{"formula": "Bi1 Cs1 Rb2", "sg": "Fm-3m, no. 225", "xc": "r2SCAN+rVV10", "√⟨u²⟩ per Cartesian component for Cs at 298 K [Å]": 0.272, "√⟨u²⟩ per Cartesian component for Rb at 298 K [Å]": 0.200, "√⟨u²⟩ per Cartesian component for Bi at 298 K [Å]": 0.166}
{"formula": "B4 Sc1", "sg": "P4/mbm, no. 127", "xc": "r2SCAN", "√⟨u²⟩ per Cartesian component for Sc at 298 K [Å]": 0.086, "√⟨u²⟩ per Cartesian component for B at 298 K [Å]": 0.066}
{"formula": "SrZrSi2O7", "sg": "P21/c", "xc": "r2SCAN", "√⟨u²⟩ per Cartesian component for Sr at 298 K [Å]": 0.092, "√⟨u²⟩ per Cartesian component for Zr at 298 K [Å]": 0.064, "√⟨u²⟩ per Cartesian component for Si at 298 K [Å]": 0.068, "√⟨u²⟩ per Cartesian component for O at 298 K [Å]": 0.092}
{"formula": "Br9 Nb3 Tl2", "sg": "C2/m, no. 12", "xc": "r2SCAN+rVV10", "√⟨u²⟩ per Cartesian component for Tl at 298 K [Å]": 0.187, "√⟨u²⟩ per Cartesian component for Nb at 298 K [Å]": 0.115, "√⟨u²⟩ per Cartesian component for Br at 298 K [Å]": 0.149}
{"formula": "Ba1 O12 Sr3 Zr4", "sg": "Pm, no. 6", "xc": "r2SCAN", "√⟨u²⟩ per Cartesian component for Ba at 298 K [Å]": 0.077, "√⟨u²⟩ per Cartesian component for Sr at 298 K [Å]": 0.092, "√⟨u²⟩ per Cartesian component for Zr at 298 K [Å]": 0.058, "√⟨u²⟩ per Cartesian component for O at 298 K [Å]": 0.093}
{"formula": "B3 La1 Mg1 O7", "sg": "Cmme, no. 67", "xc": "r2SCAN", "√⟨u²⟩ per Cartesian component for La at 298 K [Å]": 0.066, "√⟨u²⟩ per Cartesian component for Mg at 298 K [Å]": 0.064, "√⟨u²⟩ per Cartesian component for B at 298 K [Å]": 0.059, "√⟨u²⟩ per Cartesian component for O at 298 K [Å]": 0.063}
{"formula": "Ca6 Ni5 O15", "sg": "P2₁, no. 4", "xc": "r2SCAN+U", "√⟨u²⟩ per Cartesian component for Ca at 298 K [Å]": 0.085, "√⟨u²⟩ per Cartesian component for Ni at 298 K [Å]": 0.063, "√⟨u²⟩ per Cartesian component for O at 298 K [Å]": 0.085}
{"formula": "Cs1 Ga2 H8 Na1", "sg": "R-3, no. 148", "xc": "r2SCAN", "√⟨u²⟩ per Cartesian component for Cs at 298 K [Å]": 0.191, "√⟨u²⟩ per Cartesian component for Na at 298 K [Å]": 0.203, "√⟨u²⟩ per Cartesian component for Ga at 298 K [Å]": 0.185, "√⟨u²⟩ per Cartesian component for H at 298 K [Å]": 0.269}
{"formula": "Ba1 Cr1 F5", "sg": "P2₁2₁2₁, no. 19", "xc": "r2SCAN+U", "√⟨u²⟩ per Cartesian component for Ba at 298 K [Å]": 0.097, "√⟨u²⟩ per Cartesian component for Cr at 298 K [Å]": 0.083, "√⟨u²⟩ per Cartesian component for F at 298 K [Å]": 0.117}
{"formula": "B6 C3 Nb7", "sg": "Cmmm, no. 65", "xc": "r2SCAN", "√⟨u²⟩ per Cartesian component for Nb at 298 K [Å]": 0.049, "√⟨u²⟩ per Cartesian component for B at 298 K [Å]": 0.060, "√⟨u²⟩ per Cartesian component for C at 298 K [Å]": 0.058}
{"formula": "CaSO₄·2H₂O", "sg": "C2/c, no. 15", "xc": "r2SCAN+rVV10", "√⟨u²⟩ per Cartesian component for Ca at 298 K [Å]": 0.101, "√⟨u²⟩ per Cartesian component for H at 298 K [Å]": 0.188, "√⟨u²⟩ per Cartesian component for S at 298 K [Å]": 0.093, "√⟨u²⟩ per Cartesian component for O at 298 K [Å]": 0.130}
{"formula": "wurtzite CdO", "sg": "P63mc", "xc": "r2SCAN", "√⟨u²⟩ per Cartesian component for Cd at 298 K [Å]": 0.121, "√⟨u²⟩ per Cartesian component for O at 298 K [Å]": 0.120}
{"formula": "O4 Si1 V2", "sg": "Pnma, no. 62", "xc": "r2SCAN+U", "√⟨u²⟩ per Cartesian component for V at 298 K [Å]": 0.065, "√⟨u²⟩ per Cartesian component for Si at 298 K [Å]": 0.061, "√⟨u²⟩ per Cartesian component for O at 298 K [Å]": 0.073}
{"formula": "O1 Se1 Zr1", "sg": "P2₁3, no. 198", "xc": "r2SCAN", "√⟨u²⟩ per Cartesian component for Zr at 298 K [Å]": 0.067, "√⟨u²⟩ per Cartesian component for O at 298 K [Å]": 0.078, "√⟨u²⟩ per Cartesian component for Se at 298 K [Å]": 0.072}
{"formula": "Cr4 Cu1 Se8 Zn1", "sg": "F-43m, no. 216", "xc": "r2SCAN", "√⟨u²⟩ per Cartesian component for Cu at 298 K [Å]": 0.102, "√⟨u²⟩ per Cartesian component for Zn at 298 K [Å]": 0.099, "√⟨u²⟩ per Cartesian component for Cr at 298 K [Å]": 0.086, "√⟨u²⟩ per Cartesian component for Se at 298 K [Å]": 0.086}
{"formula": "calcite-type InBO₃", "xc": "r2SCAN", "√⟨u²⟩ per Cartesian component for In at 298 K [Å]": 0.063, "√⟨u²⟩ per Cartesian component for B at 298 K [Å]": 0.068, "√⟨u²⟩ per Cartesian component for O at 298 K [Å]": 0.078}
{"formula": "Ni1 O10 U3", "sg": "P-1, no. 2", "xc": "r2SCAN+U", "√⟨u²⟩ per Cartesian component for Ni at 298 K [Å]": 0.072, "√⟨u²⟩ per Cartesian component for U at 298 K [Å]": 0.062, "√⟨u²⟩ per Cartesian component for O at 298 K [Å]": 0.100}
{"formula": "Ni2 Sb1 Zr1", "sg": "P6₃/mmc, no. 194", "xc": "r2SCAN", "√⟨u²⟩ per Cartesian component for Ni at 298 K [Å]": 0.088, "√⟨u²⟩ per Cartesian component for Zr at 298 K [Å]": 0.070, "√⟨u²⟩ per Cartesian component for Sb at 298 K [Å]": 0.072}
{"formula": "GeSbTe3", "sg": "R-3", "xc": "r2SCAN+rVV10", "√⟨u²⟩ per Cartesian component for Ge at 298 K [Å]": 0.132, "√⟨u²⟩ per Cartesian component for Sb at 298 K [Å]": 0.146, "√⟨u²⟩ per Cartesian component for Te at 298 K [Å]": 0.139}
{"formula": "Ge4 Lu6 O17", "sg": "P2/c, no. 13", "xc": "r2SCAN", "√⟨u²⟩ per Cartesian component for Lu at 298 K [Å]": 0.070, "√⟨u²⟩ per Cartesian component for Ge at 298 K [Å]": 0.065, "√⟨u²⟩ per Cartesian component for O at 298 K [Å]": 0.089}
{"formula": "Ba1 Mg2 Si2", "sg": "I4/mmm, no. 139", "xc": "r2SCAN", "√⟨u²⟩ per Cartesian component for Ba at 298 K [Å]": 0.095, "√⟨u²⟩ per Cartesian component for Mg at 298 K [Å]": 0.096, "√⟨u²⟩ per Cartesian component for Si at 298 K [Å]": 0.089}
{"formula": "double perovskite CaMnTi₂O₆", "sg": "P4₂mc, no. 105", "xc": "r2SCAN+U", "√⟨u²⟩ per Cartesian component for Ca at 298 K [Å]": 0.086, "√⟨u²⟩ per Cartesian component for Mn at 298 K [Å]": 0.086, "√⟨u²⟩ per Cartesian component for Ti at 298 K [Å]": 0.063, "√⟨u²⟩ per Cartesian component for O at 298 K [Å]": 0.076}
{"formula": "Co1 F6 Ni1 Sr1", "sg": "P-31c, no. 163", "xc": "r2SCAN+U", "√⟨u²⟩ per Cartesian component for Sr at 298 K [Å]": 0.095, "√⟨u²⟩ per Cartesian component for Ni at 298 K [Å]": 0.092, "√⟨u²⟩ per Cartesian component for Co at 298 K [Å]": 0.095, "√⟨u²⟩ per Cartesian component for F at 298 K [Å]": 0.126}
{"formula": "Bi6SeO12", "sg": "R-3", "xc": "r2SCAN", "√⟨u²⟩ per Cartesian component for Bi at 298 K [Å]": 0.092, "√⟨u²⟩ per Cartesian component for Se at 298 K [Å]": 0.091, "√⟨u²⟩ per Cartesian component for O at 298 K [Å]": 0.118}
{"formula": "defect chalcopyrite CdAl₂Te₄", "xc": "r2SCAN+rVV10", "√⟨u²⟩ per Cartesian component for Cd at 298 K [Å]": 0.135, "√⟨u²⟩ per Cartesian component for Al at 298 K [Å]": 0.116, "√⟨u²⟩ per Cartesian component for Te at 298 K [Å]": 0.116}
{"formula": "Cu2 Ge1 Hg1 Se3 Te1", "sg": "Cm, no. 8", "xc": "r2SCAN+rVV10", "√⟨u²⟩ per Cartesian component for Cu at 298 K [Å]": 0.141, "√⟨u²⟩ per Cartesian component for Hg at 298 K [Å]": 0.159, "√⟨u²⟩ per Cartesian component for Ge at 298 K [Å]": 0.103, "√⟨u²⟩ per Cartesian component for Te at 298 K [Å]": 0.113, "√⟨u²⟩ per Cartesian component for Se at 298 K [Å]": 0.113}
{"formula": "F6 K2 U1", "sg": "P-62m, no. 189", "xc": "r2SCAN+U", "√⟨u²⟩ per Cartesian component for K at 298 K [Å]": 0.121, "√⟨u²⟩ per Cartesian component for U at 298 K [Å]": 0.078, "√⟨u²⟩ per Cartesian component for F at 298 K [Å]": 0.112}
{"formula": "Be2 K2 O11 Si3 Zn2", "sg": "Imma, no. 74", "xc": "r2SCAN", "√⟨u²⟩ per Cartesian component for K at 298 K [Å]": 0.125, "√⟨u²⟩ per Cartesian component for Zn at 298 K [Å]": 0.085, "√⟨u²⟩ per Cartesian component for Be at 298 K [Å]": 0.082, "√⟨u²⟩ per Cartesian component for Si at 298 K [Å]": 0.067, "√⟨u²⟩ per Cartesian component for O at 298 K [Å]": 0.098}
{"formula": "O7 Sb1 Sc1 Y2", "sg": "Imma, no. 74", "xc": "r2SCAN", "√⟨u²⟩ per Cartesian component for Y at 298 K [Å]": 0.078, "√⟨u²⟩ per Cartesian component for Sc at 298 K [Å]": 0.062, "√⟨u²⟩ per Cartesian component for Sb at 298 K [Å]": 0.050, "√⟨u²⟩ per Cartesian component for O at 298 K [Å]": 0.078}
{"formula": "Ag1 Te3", "sg": "Im-3m, no. 229", "xc": "r2SCAN+rVV10", "√⟨u²⟩ per Cartesian component for Ag at 298 K [Å]": 0.159, "√⟨u²⟩ per Cartesian component for Te at 298 K [Å]": 0.119}
{"formula": "1H-CaAlSi", "xc": "r2SCAN", "√⟨u²⟩ per Cartesian component for Ca at 298 K [Å]": 0.100, "√⟨u²⟩ per Cartesian component for Al at 298 K [Å]": 0.127, "√⟨u²⟩ per Cartesian component for Si at 298 K [Å]": 0.100}
{"formula": "Tm2O2S", "sg": "P-3m1", "xc": "r2SCAN", "√⟨u²⟩ per Cartesian component for Tm at 298 K [Å]": 0.061, "√⟨u²⟩ per Cartesian component for O at 298 K [Å]": 0.071, "√⟨u²⟩ per Cartesian component for S at 298 K [Å]": 0.071}